Calculated properties

Crystal & Symmetry & Method & Shear modulus [GPa] & Young's modulus [GPa] \\
\hline
NiPd8B & C2/m & DFT-PBEsol & 52 & 144 \\
V2RuSi6 & Fddd & DFT-r2SCAN & 164 & 387 \\